formula	symmetry	case	theory	result
HfSn2S6	R-3	-	PBE+D3(BJ)	cell parameter a 6.334 Å; unit-cell parameter c 17.51 Å; mass per unit volume 4.981 g/cm3; avg. NN distance rNN 2.570 Å; average interlayer distance d 5.836 Å
LuBa2Cu3O6	P4/mmm	neutral vacant copper site (4-fold site), supercell of 48 atoms	r²SCAN+rVV10	DOS near EF (about ±0.4 eV) 0.416 states/eV per atom